Computed values

Cs7NaTe8 [Cm]
functional: PBEsol
mean separation ⟨d⟩ between sodium and its 11 closest neighbors: 3.804 Å
mean separation ⟨d⟩ between cesium and its 11 closest neighbors: 3.899 Å